amorphous phase of InGaZnO4 (270 K/ps quench), O atom (neighbours Ga at 1.84 Å (which has 4 O), Ga at 1.91 Å (4 O), Zn at 2.00 Å (4 O); 3.77 Å from the defect) at an O vacancy holding one H (charge 0; as H on metal; the missing O was bonded to 1 In, 1 Ga and 1 Zn; nearest metals Ga at 1.3 Å, Zn at 2.2 Å, In at 2.3 Å, In at 3.1 Å and Ga at 3.5 Å) | r2SCAN (remark: a learned potential made the glass; it may ionize in a larger cell; this form is never the stable one in HSE06) | atomic s spin population ρs in the PAW sphere: 0.005 electrons | atomic p spin population (PAW sphere): 0.028 electrons
amorphous indium-zinc oxide (2:1 In:Zn), H atom (neighbours In at 1.82 Å (which has 4 O), In at 2.01 Å (5 O); nearest O at 2.74 and 2.82 Å) at an O vacancy holding one H (charge 0; as H on metal; the missing O was bonded to 3 In; nearest metals In at 2.1 Å, In at 2.2 Å, In at 2.8 Å, In at 2.9 Å and In at 3.5 Å) | HSE06 on r2SCAN geometries (remark: a learned potential made the glass; the structure isn't a minimum in HSE06; this form is never the stable one in HSE06) | atomic s spin population ρs in the PAW sphere: 0.007 electrons
amorphous Ga-Zn oxide (Ga:Zn = 1:2), H atom (neighbours Ga at 1.65 Å (which has 3 O), Zn at 1.94 Å (3 O); nearest O at 2.70 and 2.75 Å) at an O vacancy holding one H (charge 0; as H on metal; the missing O was bonded to 1 Ga and 3 Zn; nearest metals Zn at 1.7 Å, Zn at 2.0 Å, Zn at 2.1 Å, Ga at 2.2 Å and Zn at 3.3 Å) | r2SCAN (remark: a learned potential made the glass; this form is never the stable one in HSE06) | atomic s spin population ρs in the PAW sphere: 0.022 electrons
amorphous gallium-zinc oxide (2:1 Ga:Zn), O atom (neighbours Ga at 1.81 Å (which has 4 O), Zn at 1.94 Å (4 O), Zn at 1.96 Å (3 O); 2.27 Å from the defect) at an O vacancy (charge +1; the missing O was bonded to 2 Ga and 2 Zn; nearest metals Zn at 1.8 Å, Zn at 1.8 Å, Ga at 2.1 Å, Ga at 2.4 Å and Ga at 3.5 Å) | LAK on r2SCAN geometries (remark: a learned potential made the glass; this form is never the stable one in HSE06) | atomic s spin population ρs in the PAW sphere: 0.009 electrons | atomic p spin population (PAW sphere): 0.050 electrons
amorphous indium-gallium oxide (3:1 In:Ga), O atom (neighbours In at 2.06 Å (which has 5 O), In at 2.07 Å (5 O), In at 2.14 Å (5 O); 1.8 Å from the defect) at an O vacancy with one H 3.2 Å away (charge 0; as H on metal; the missing O was bonded to 4 In; the metals nearest to the vacant site are In at 1.9 Å, In at 2.0 Å, In at 2.4 Å, In at 3.8 Å and In at 3.8 Å) | r2SCAN (remark: a learned potential made the glass; it may ionize in a larger cell; this form is never the stable one in HSE06) | atomic s spin population ρs in the PAW sphere: 0.005 electrons | atomic p spin population (PAW sphere): 0.030 electrons
amorphous gallium-zinc oxide (1:1 Ga:Zn), O atom (neighbours Ga at 1.88 Å (which has 4 O), Ga at 1.92 Å (3 O), Ga at 2.04 Å (5 O); 3.17 Å from the defect) at an O vacancy holding one H (charge 0; as H on metal; the missing O was bonded to 1 Ga and 2 Zn; nearest metals Zn at 1.6 Å, Ga at 1.9 Å, Zn at 1.9 Å, Ga at 3.3 Å and Ga at 3.4 Å) | r2SCAN (remark: a learned potential made the glass; this form is never the stable one in HSE06) | atomic s spin population ρs in the PAW sphere: 0.005 electrons | atomic p spin population (PAW sphere): 0.049 electrons
amorphous gallium-zinc oxide (5:1 Ga:Zn), Ga atom (neighbours O at 1.86, 1.92, 1.92, 2.04 and 2.13 Å; nearest metal Ga at 3.01 Å; 4.83 Å from the defect) at an O vacancy with two H 2.3 and 2.4 Å away (charge +1; as H2; the missing O was bonded to 3 Ga; the metals nearest to the vacant site are Ga at 1.7 Å, Ga at 2.6 Å, Ga at 2.8 Å, Ga at 2.9 Å and Ga at 3.4 Å) | r2SCAN (remark: a learned potential made the glass; this form is never the stable one in HSE06) | atomic s spin population ρs in the PAW sphere: 0.004 electrons | atomic p spin population (PAW sphere): 0.002 electrons | net spin of d character in the atom's projector augmented-wave sphere: 0.001 electrons
amorphous phase of In-Ga-Zn-O with 3:2:1 cation stoichiometry, H atom (neighbours Ga at 1.57 Å (which has 3 O), Zn at 1.95 Å (4 O); nearest O at 2.36 and 2.57 Å) at an O vacancy with one H 3.3 Å away (charge 0; as H on metal; the missing O was bonded to 1 Ga and 3 Zn; the metals nearest to the vacant site are Ga at 1.7 Å, In at 1.9 Å, Zn at 2.2 Å, Ga at 3.3 Å and In at 3.8 Å) | LAK on r2SCAN geometries (remark: a learned potential made the glass; this form is never the stable one in HSE06) | atomic s spin population ρs in the PAW sphere: 0.002 electrons
amorphous Ga2O3, Ga atom (neighbours O at 1.83, 1.84, 1.85 and 1.92 Å; nearest metal Ga at 2.82 Å; 7.32 Å from the defect) at an O vacancy holding one H (charge 0; as H on metal; the missing O was bonded to 3 Ga; nearest metals Ga at 1.8 Å, Ga at 2.3 Å, Ga at 2.8 Å, Ga at 3.1 Å and Ga at 3.6 Å) | HSE06 on r2SCAN geometries (remark: a learned potential made the glass; this form is never the stable one in HSE06) | atomic s spin population ρs in the PAW sphere: 0.003 electrons | atomic p spin population (PAW sphere): 0.002 electrons | net spin of d character in the atom's projector augmented-wave sphere: 0.000 electrons